Computed values

Formula  Space group  Case  Theory  Remark  Result
Mg2Ir5GeB2(210)  No. 127  Mg termination above Mg and Ir3Ge  r2SCAN  -  work function 4.52 eV
Co2HfAl  Fm-3m  (111) surface, ending in half a plane of Co over Al and, on the other side, ending in half a plane of Co over Hf  r2SCAN  -  mean surface energy 2.76 J/m²; mean tensile surface stress averaged over directions 2.3 N/m
BiMgO(AsO4)  P-1  (01-1) surface, ending in O over O  r2SCAN  -  outer atoms move out from slab middle (O) -0.09 Å
YTe2  P4/nmm  (001) surface, ending in Te over Y  r2SCAN+rVV10  -  outer atoms move out from slab middle (Te) 0.10 Å
Ca0.4Sr0.6Ni4O8  No. 166  disordered solid solution  r2SCAN+U  -  mean nearest neighbour distances (Ca–O) 2.40 Å; mean nearest neighbour distances (Sr–O) 2.49 Å
Hf2ZrN(110)  No. 65  Hf termination above N and, on the other side, Zr termination above Hf  r2SCAN  -  mean surface energy 2.30 J/m²; mean tensile surface stress averaged over directions 1.4 N/m
C8H8CdN4S2  No. 15  -  HSE06  -  calculated layer band gap 4.59 eV
Nb3TeI7  No. 156  I-site O, Wyckoff position 3d (0.83, 0.17, 0.74)  r2SCAN+rVV10 with HSE06 band edges  -  unpaired electrons (charge +1) 0.00; unpaired electrons (charge 0) 1; unpaired electrons (charge -1) 0.00
ZrIr0.75Pd0.25Ge  No. 62  disordered solid solution  r2SCAN  -  volume 16.9 Å³ per atom
brucite-type Ni(OH)2(01-13)  -  H (out of NiH2) termination above O, NiH (out of NiH2) and O  r2SCAN+U+rVV10  -  outer atoms move out from slab middle (H) -0.06 Å
K2LiAlP2  No. 72  Li-site Mg, under the most favorable growth conditions for the defect  r2SCAN with HSE06 band edges  further charges may be stable  formation energy with Fermi level at valence band top (charge +1) -1.22 eV; formation energy with Fermi level at valence band top (charge 0) 1.35 eV
arsenopyrite-type RhP2  P21/c  neutral P vacancy, site 4e at 0.34 0.62 0.13, P-rich  r2SCAN  -  unrelaxed formation energy 3.51 eV; change of net moment 0.8 μB
ZnGa4As4S  R3m  V on Zn's site  r2SCAN with HSE06 band edges  -  emission width at 300 K (electron capture at charge +1) 0.30 eV
Ca2PdPtSn4(100)  No. 38  a half layer of Sn termination above Sn and CaPt  r2SCAN  -  work function 4.45 eV
Y4Mg3Ru2(10-1)  No. 10  Mg termination above YMg and, on the other side, YMg termination above Y  r2SCAN  -  mean surface energy 0.81 J/m²; mean tensile surface stress averaged over directions 0.0 N/m
K4Ni3O6  No. 1  -  r2SCAN+U  -  formation energy -1.31 eV per atom
C5H6O6U  P21/c  (10-1) surface, ending in half a plane of O over H (out of HCO2), O (out of UH2C3O2), half a plane of H, UH2C3O (out of UH2C3O2), CO, CO2 (out of HCO2), H, half a plane of O and H, from the bulk band edges  r2SCAN+rVV10  -  ionization energy 7.91 eV
YOF(201)  No. 62  OF termination above O  r2SCAN  -  filled surface states above valence top 0.56 eV; empty surface states below conduction bottom 0.32 eV; tensile surface stress averaged over directions 2.7 N/m
Ca2MnHfO6  P21/c  (010) surface, ending in O over O and Ca  r2SCAN+U  -  moment within spheres of topmost atoms (Mn) 2.41 μB
BaMg2O3  No. 71  -  r2SCAN  -  volume 13.2 Å³ per atom
Al4GeO8  No. 12  Ge-site Ga  HSE06  further charges may be stable  transition level above valence band (0/-1) 0.97 eV; transition level below conduction band (0/-1) 4.98 eV
Sb2S3  No. 2  Sb-site Sn, on the 2i (0.39, 0.37, 0.83) site  DD-RSH-CAM  -  transition level above valence band (+1/0) 1.11 eV; transition level below conduction band (+1/0) 1.62 eV; transition level above valence band (0/-1) 1.16 eV; transition level below conduction band (0/-1) 1.57 eV
CdZn3O4  No. 31  Cd vacancy defect, under the most favorable growth conditions for the defect  r2SCAN with HSE06 band edges  -  formation energy with Fermi level at valence band top (charge +2) 3.75 eV; formation energy with Fermi level at valence band top (charge +1) 4.07 eV; formation energy with Fermi level at valence band top (charge -1) 4.82 eV; formation energy with Fermi level at valence band top (charge -2) 6.03 eV
LiNbO3-type LiTaO3  -  Ta-site Ti, under the most favorable growth conditions for the defect  r2SCAN with HSE06 band edges  -  formation energy with Fermi level in mid gap 0.32 eV
ZnBe3Te4  No. 215  Zn-site Al  HSE06  -  transition level above valence band (+1/-1) 2.46 eV; transition level below conduction band (+1/-1) 0.25 eV
tetragonal ZnP2  -  P-site Se, Wyckoff site 8b, x = 0.01, y = 0.02, z = 0.37  r2SCAN with HSE06 band edges  -  emission width at 300 K (hole capture at charge 0) 0.43 eV
Ag3BiO3  No. 80  Ag-site Sr, Wyckoff site 8b, x = 0.03, y = 0.59, z = 0.12  r2SCAN with HSE06 band edges  further charges may be stable  transition level above valence band (+1/-1) 2.06 eV; transition level below conduction band (+1/-1) 0.56 eV
scheelite-type BaWO4  No. 88  interstitial H  DD-RSH-CAM  further charges may be stable  transition level above valence band (+1/-1) 5.61 eV; transition level below conduction band (+1/-1) 2.65 eV
B2 NiAl  -  P as a dilute alloying solute  r2SCAN  it replaces Al; with a chemical potential of -1.14 eV for the replaced atom  heat of solution from its element 0.01 eV
MgCd4S5  I-4  S vacancy, site 2c at 0 0.5 0.25  r2SCAN+rVV10 with HSE06 band edges  -  transition level above valence band (+2/0) 1.25 eV; transition level below conduction band (+2/0) 1.33 eV
Mg5CdS6  No. 12  hole trapped by its own lattice distortion  r2SCAN  no self-trapped carrier was found  trapping energy 0.00 eV
La0.2Ca0.8Mg2Ni9  R-3m  random alloy  r2SCAN  -  formation energy -0.14 eV per atom